Simulation summary

Crystal & Space group & Case & Functional & Remark & Adsorption energy of N2 by r2SCAN [eV] \\
\hline
LiNb2O5 & Cmcm & slab: large & r²SCAN & −1.51 eV on another face & -1.86 \\